r²SCAN predicts that Sr2(CN2)Cl2 (space group C2/m) has a dω_max/dP of 9.6 cm-1/GPa, a mode Grüneisen parameter of the highest-frequency phonon of 0.21, a minimum Grüneisen coefficient of vibrational modes with wavenumbers of at least 50 cm-1 of -0.01 and a K of 45 GPa.

r²SCAN gives Rh₂S₃ (rhodium sesquisulfide) (space group Pbcn) (T = 300 K) a frequency at 50% cumulative lattice thermal conductivity of 83 1/cm and a frequency at 90% cumulative lattice thermal conductivity of 136 1/cm.

r²SCAN+rVV10 predicts that CoTaTe₂ (space group P3m1) (T = 300 K) has a median mean free path (MFP) of heat-conducting phonons of 95 nm, a median v_g of heat-carrying phonons of 2.2 km s⁻¹ and a median heat-carrier lifetime of 30 ps.

r²SCAN predicts that IrPTe (space group P213) has an avg. on-site spring constant k of Ir of 290 N/m, an avg. on-site spring constant k of P of 228 N/m and an avg. on-site spring constant k of Te of 246 N/m.

r²SCAN gives Si2ON2 (space group Cmc21) a single-axis rms displacement u_rms (Si, 298 K) of 0.054 Å, a single-axis rms displacement u_rms (O, 298 K) of 0.081 Å and a single-axis rms displacement u_rms (N, 298 K) of 0.065 Å.

r²SCAN+rVV10 gives Rb₂LuScS₄ (space group P3̄m1) (T = 600 K) a median group velocity v_g of the heat carriers in the direction of maximum thermal conductivity of 1.6 km s⁻¹ and a median relaxation time of heat-carrying phonons along the highest-κ direction of 4.8 ps.

r²SCAN predicts that B2 zirconium cobalt has a mean linear CTE at 300 K of 7.5 ×10⁻⁶ K⁻¹, a linear thermal expansivity α averaged over the range 300–1000 K of 7.8 ×10⁻⁶ K⁻¹, a mean linear CTE at 300 K (full QHA) of 7.7 ×10⁻⁶ K⁻¹, a mode-averaged Grüneisen parameter ⟨γ⟩ at T = 300 K of 1.23, an isochoric temperature derivative of pressure at 300 K of 3.0 MPa/K and a zero-point lattice expansion ΔV/V of 0.30 % of volume.

r²SCAN+rVV10 gives Sr₃Bi₂ (tristrontium dibismuthide) (space group R3̄) (T = 600 K) a wavenumber below which modes carry 50% of the heat in a polycrystal with 100 nm grains of 30 1/cm and a wavenumber below which modes carry 90% of the heat in a polycrystal with 100 nm grains of 74 1/cm.

PBEsol on HSE06 bands + SOC predicts that p-type conduction in wurtzite boron phosphide has an all-valley density-of-states mass m_DOS at 300 K of 0.50 m₀, an effective DOS N_eff (T = 300 K) of 0.88 ×10¹⁹ per cm³, a model-predicted Seebeck coefficient α at a doping level of 1e18 cm⁻³ and T = 300 K of 360 μV K⁻¹, a PF_max (model, 300 K) of 80 μW/(cm K²), an electronic contribution to the dielectric constant of 8.30 and a static dielectric constant of 8.4.

r²SCAN+rVV10 predicts that kermesite (Sb2OS2) (space group P-1) has a d_NN(Sb–O) of 2.02 Å and a d_NN(Sb–S) of 2.44 Å.

r²SCAN + SOC gives p-type conduction in xenotime holmium orthophosphate a maximum S²σ/τ at 300 K of 15 ×10¹⁰ W/(m K² s), a maximum S²σ/τ at 600 K of 45 ×10¹⁰ W/(m K² s) and a maximum S²σ/τ at 900 K of 62 ×10¹⁰ W/(m K² s).

r²SCAN + SOC gives chalcopyrite zinc tin nitride (space group I4̄2d) (remark: The undoped crystal's own electrons and holes change the coefficient by 10 μV/K or more up to 10¹⁹ per cm³ at 600 K and up to 10²⁰ at 900 K, and the second set's often at heavier doping and lower temperature too. Those values, of which some even have their sign reversed, hang on the gap, and on giving electrons and holes the same relaxation time. r2SCAN usually makes a gap too narrow. HSE06 gives these bands a gap of 1.18 eV) an undoped conductivity σ divided by scattering time τ at 300 K of 0.0015 ×10¹⁸ per Ω m s, an undoped conductivity σ divided by scattering time τ at 600 K of 0.16 ×10¹⁸ per Ω m s and an undoped conductivity σ divided by scattering time τ at 900 K of 0.84 ×10¹⁸ per Ω m s.

r²SCAN predicts that CaIn₂SnO₆ (space group R3) has a maximum polar-mode LO frequency ω_LO of 633 1/cm.

r²SCAN+U predicts that monoclinic iron orthoniobate (space group P2/c) has a vib. free energy (50 K) of 70 meV per atom, a vib. free energy (100 K) of 69 meV per atom, a vib. free energy (200 K) of 62 meV per atom, a vib. free energy (298 K) of 48 meV per atom, a vib. free energy (600 K) of -31 meV per atom and a vib. free energy (1000 K) of -191 meV per atom.

r²SCAN gives Bi₇Ta₃O₁₈ (space group P1) a frequency of the most intense IR-active phonon of 139 1/cm, an integrated molar absorption coefficient of the strongest IR band of 2328 km/mol, an IR intensity summed over all modes of 42383 km/mol and a maximum polar-mode LO frequency ω_LO of 910 1/cm.

r²SCAN + SOC gives p-type conduction in fergusonite holmium niobate a thermoelectric power at 300 K and a carrier density of 1e+18 cm⁻³ of 626 μV K⁻¹, a thermoelectric power at 300 K and a carrier density of 1e+19 cm⁻³ of 428 μV K⁻¹, a thermoelectric power at 300 K and a carrier density of 1e+20 cm⁻³ of 238 μV K⁻¹ and a thermoelectric power at 300 K and a carrier density of 1e+21 cm⁻³ of 102 μV K⁻¹.